Calculated properties

- O6Se2Si (P2_1/c): PW91 (remark: doubtful: it includes the strain energy of another functional's geometry) ΔHf -1.3 eV per atom
- PdPtSTe (Pmm2): r2SCAN (remark: doubtful: it includes the strain energy of another functional's geometry) ΔHf -0.3 eV per atom
- BiO4V (P4/nbm), [100] axis strained uniaxially by +2.4%: B3LYP calculated Eg (direct) 2.669 eV
- Hf3N6Nb2Ti (C2/m), [001] axis strained uniaxially by -1.5%: r2SCAN V/N 11 Å^3/atom